Simulation summary

m-ZrO2, point defect Al_Zr, charge 0, spin 1/2, about C1 symmetry, nucleus: Zr with 7 O at 2.03 to 2.34 Å, 2.34 Å from the atom with the most spin / PBEsol on HSE06 geometries (remark: a lower, rearranged state exists; the isotropic part is numerically unsure by about 3 MHz; the isotropic part lacks core polarization) / ⁹¹Zr Fermi contact term A_iso 7.24 MHz
AlN, point defect O_i, charge -1, spin 1/2, about Cs symmetry, nucleus: Al with 1 O at 1.73 Å and 3 N at 1.88 Å, 3.14 Å from the atom with the most spin / HSE06 (remark: this charge is never the stable one; the isotropic part lacks core polarization) / principal ²⁷Al hyperfine coupling of smallest magnitude -6.69 MHz / aluminum-27 A-tensor principal value ranked second by magnitude -9.54 MHz / largest-magnitude principal value of the ²⁷Al hyperfine tensor -10.0 MHz
bare a-InGaZnO4, C atom (in C6H15O3Si; bonded to 2 H, O and C; one of 3 alike) of reacted Si(OEt)4 (split into C6H15O3Si (on O and Zn) and C2H5O (on Zn)), coverage 0.86 × 10¹⁴ cm⁻² / r2SCAN+rVV10 (remark: one small patch, and a learned potential made the glass; other products may be lower) / shortest C–H bond length 1.09 Å / largest bond length d(C–H) 1.10 Å / length of the C–O bond 1.44 Å / bonded C–C distance 1.51 Å / vertical distance above the highest heavy atom of the adsorbate-free surface 2.0 Å
the reaction Ir(EtCp)(CO)2* + O* → Ir(cyclo[C(CHCH3)CHCHCHCH])(CO)2* + OH* on Ir(111) / rev-vdW-DF2 (remark: this method missed its lab check) / activation energy relative to the separately adsorbed reactants 1.15 eV
gaseous SiF3(NCO), name: trifluoro(isocyanato)silane / binary-encounter-Bethe (BEB) theory on Hartree-Fock orbitals with an ωB97M-V threshold (remark: not checked against measurements) / 15 eV total electron ionisation (EI) cross-section 0.216 Å² / 20 eV total electron ionisation (EI) cross-section 0.880 Å² / 30 eV total electron ionisation (EI) cross-section 3.43 Å² / 50 eV total electron ionisation (EI) cross-section 6.41 Å² / 70 eV total electron ionisation (EI) cross-section 7.71 Å² / 100 eV total electron ionisation (EI) cross-section 8.31 Å²
isolated Ca⁰–Ca⁰ atom pair, lowest-energy state found, classical scattering from the repulsive branch, as a function of c.m. collision energy / scalar-relativistic PBE0 (remark: not checked against measurements) / momentum-transfer cross section at 100 eV 3.66 Å² / momentum-transfer cross section at 300 eV 2.02 Å² / momentum-transfer cross section at 1000 eV 0.960 Å² / momentum-transfer cross section at 3000 eV 0.427 Å²
Os (P63/mmc), Si on Os's site / r2SCAN (remark: not checked against measurements) / solution energy of Si relative to bulk Si 0.54 eV
methylated a-SiO2 (SiOCH model) with 2.8 Si-CH3 and 1.4 OH per nm², reaction OH* + nPrCOOH → C4H7O2* + H2O (nPrCOOH = butanoic acid), in-plane cell area 1.45 nm² / ωB97M-V//r2SCAN+rVV10 with a CCSD(T) cluster correction (remark: r2SCAN+rVV10 missed its lab check on barriers; one patch of a glass that a learned potential made; the slab may have a lower form) / transition-state energy referenced to the reactants at infinite separation 0.01 eV
the transition state of the gas-phase abstraction PtCl2(CO)2 + CH3 → PtCl(CO)2 + CH3Cl, doublet path / ωB97X-D3(BJ) / Pt···Cl separation in the bond undergoing cleavage 2.42 Å / MBO of the breaking Pt–Cl bond 0.61 / C-Cl distance (forming bond) 2.23 Å / C–Cl Mayer bond order (forming bond) 0.35
180° domain wall on (010) in polar orthorhombic (Pca21) Zr0.964Si0.036O2, tetragonal pattern in antiphase across the wall, in-register polar layers, local Pbca (space group 61) arrangement, 168-site random-alloy model, one configuration only / LDA on r2SCAN+rVV10 geometries (remark: not checked against measurements; a lower form on the path isn't counted) / DW energy -13 mJ/m²
ZnO, point defect Li_Zn, most favourable atomic arrangement for each defect charge / HSE06 (remark: not checked against measurements) / ε(0/−1) − Ev 0.22 eV / pressure derivative of the (0/-1) level position above the valence-band maximum 2 meV/GPa / pressure coefficient of the depth of the (0/-1) charge transition level below the conduction band edge 14 meV/GPa; vs experimental value: ZnO (P63mc): defect level above the valence band 300 meV (for Li, shallow acceptor, approximate)
a 2-atom Ta cluster on TiN(111), with a full layer of O in the places of the next N, unreacted with the surface / RPBE (remark: the same calculation in r2SCAN+rVV10 missed its lab check; rests on an intact structure that is metastable against reacting with the surface; its magnetic state differs between methods; an idealized termination) / energy of the heaped or upright form less the flat-lying form 0.81 eV
amorphous In-Ga oxide (In:Ga = 1:1), O atom (bonded to 1 In and 2 Ga; 3.65 Å from the defect) at interstitial H (charge +1; as a hydroxyl; nearest metals In at 2.6 Å, In at 2.7 Å, Ga at 2.8 Å, In at 2.8 Å and Ga at 2.9 Å) / r2SCAN (remark: not checked against measurements; a learned potential made the glass; without the cell's charged background, about 0.2 eV higher per unit of positive charge; with the core hole its sign may differ) / O 1s binding energy shift in the initial-state approximation, relative to the O mean in the pristine film 0.55 eV / defect-induced initial-state shift in the O 1s binding energy of the same atom 0.27 eV
the gas-phase reaction Ge(hmds)2 + HF → GeF(hmds) + SiMe3(NHSiMe3), hmds: bis(trimethylsilyl)amido / ωB97M(2)//PBE0-D3(BJ) (remark: not checked against measurements; the reactants first form a complex; the barrier from the reactants' complex may be much higher) / single-step enthalpy of the transition state relative to separated reactants at 298 K -6.4 kJ mol⁻¹
clean m-HfO2(001), surface O atom (bonded to 2 Hf, and to Mo of the adsorbate; 0.1 Å above the adsorbate-free surface's top heavy atom) beside reacted MoO2Cl2 (split into ClMoO2 (on Hf and O) and Cl (on Hf)), coverage 0.95 × 10¹⁴ cm⁻² / HSE06 ΔSCF on r2SCAN+rVV10 geometries (remark: its lab check passed, but had no case like this; the surface is metastable, as it has a lower form; other products may be lower) / O 1s BE (vs. E_vac of the adsorbate-free surface, one-point calibration to experiment) 536.31 eV / O 1s binding energy shift relative to the substrate peak 0.27 eV
antipolar orthorhombic ZrO2 (Pbca) with 6.25% N substitution on the anion sublattice and 3.12% compensating vacancies on the O sublattice, Zr32O58N4 supercell, cell shape and volume relaxed to zero stress / HSE06 on r2SCAN+rVV10 geometries (remark: not checked against measurements; the polar phase is strongly distorted; a more distorted form of the stress-free polar phase is lower) / energy above the polar orthorhombic phase (Pca2_1) -17.8 meV per formula unit